First-principles data

- BaSnF6 (R-3): r2SCAN electron effective mass 0.78 electron masses